{"compound": "InGaPSb", "space_group": "P3m1, no. 156", "system": "(11-20)-oriented surface, 8.4 Å thick", "method": "HSE06", "computed lowest direct band-gap energy E_dir [eV]": 1.938}
{"compound": "TiTaAl6", "space_group": "Cmmm", "system": "V substituting for Ta, 1 in 4", "method": "PBE", "ΔE_sub [eV]": 0.21}
{"compound": "In5PAs4", "space_group": "Cm", "system": "neutral In vacancy (site 1 of 5), 30-atom cell", "method": "PBEsol", "remark": "doubtful: the moment doesn't fit the electron count, so bands are partly filled on this k-mesh", "computed electronic gap between occupied and empty levels [eV]": 0.000}
{"compound": "Bi2O2Se", "space_group": "I4/mmm", "system": "(101) surface, 11.1 Å film", "method": "LDA", "ionization potential (IP) [eV]": 4.73, "experiment": "Bi2O2Se (I4/mmm): ionisation energy = 5.1 eV (n-type, valence band level)"}